Computed values

CH3C(O)NCH2 on Cu(111) by rev-vdW-DF2 => zero-point energy change on adsorption 0.03 eV, net Bader charge on the adsorbate -0.73 e, work function change on adsorption (one adsorbate per 0.9 nm²) -0.78 eV, highest harmonic wavenumber of the adsorbate 3069 cm-1
the gas-phase ion-pair formation e⁻ + InMe(SiMe3) → In(SiMe3)⁺ + CH3⁻ + e⁻ by CCSD(T)//ωB97X-D3(BJ) (remark: not checked against measurements) => thermochemical threshold energy at 0 K 7.71 eV
EI fragmentation SnF(NH2)2 + e⁻ → [NH2]⁺ + SnF(NH2) + 2e⁻ (gas phase) by r²SCAN-D4//ωB97X-D3(BJ) (remark: not checked against measurements) => thermochemical threshold energy at 0 K 12.27 eV
amorphous SiO2 with 4.1 OH per nm², reaction O-H* + Ru(EtCp)(dmpd) → O-Ru(EtCp)* + Hdmpd (Ru(EtCp)(dmpd) = (2,4-dimethylpentadienyl)(ethylcyclopentadienyl)ruthenium) at a full inhibitor layer of butylphosphonic acid (bound by BuPO3H2 + OH* → PC4H10O3* + H2O; 3.4 per nm²), 1.45 nm² cell, gas at 10 Pa by transition-state theory on optB88-vdW//r²SCAN+rVV10 (remark: not checked against measurements; from a constrained structure, not a true saddle; one patch of a glass that a learned potential made; the final products' energy is unknown; the slab has a lower form; with estimated vibrations) => log10 of the net rate per site in s⁻¹, ignoring competing reactions (150 °C) -29.3, log10 of the net rate per site in s⁻¹, ignoring competing reactions (250 °C) -24.0, log10 of the net rate per site in s⁻¹, ignoring competing reactions (350 °C) -20.4
Si2ON2 (Cmc21), interstitial Ni by HSE06 => distance from the Ni atom to its nearest neighbour, N (charge +2) 2.13 Å, distance from the Ni atom to its nearest neighbour, N (charge +1) 2.12 Å, distance from the Ni atom to its nearest neighbour, N (charge 0) 1.92 Å, distance from the Ni atom to its nearest neighbour, N (charge -1) 1.97 Å, distance from the Ni atom to its nearest neighbour, N (charge -2) 1.99 Å
a-InGaZnO (In:Ga:Zn = 2:1:3) with one O atom replaced by N, charge -1, as a nitride ion, with N bonded to Zn at 1.95 Å, Zn at 1.97 Å, Ga at 2.07 Å, In at 2.12 Å by r2SCAN (remark: a learned potential made the glass) => highest harmonic wavenumber of the defect's atoms, with the host held 594 cm-1, Bader charge of that N -1.54 e
reaction MoCp2* + O* → Mo(cyclo[CCHCHCHCH])(Cp)* + OH* on Mo(110) by rev-vdW-DF2 (remark: this method missed its lab check) => activation barrier from the separately adsorbed reactants 1.49 eV
vacancy-compensated Mg-doped Pca2₁ HfO2, Mg on 3.12% of cation sites and vacancies on 1.56% of O sites, (001) film with εxx = εyy = -1% in the film plane, one Hf31MgO63 SQS supercell, homogeneous reversal via space group Pbcm, O atoms traversing the cation planes by LDA (remark: not checked against measurements) => switching barrier 152.8 meV per formula unit, energy of the reversed state relative to the start, with the dopants left in place -0.1 meV per formula unit, spontaneous polarization (half the charge switched along c) 66.2 μC/cm²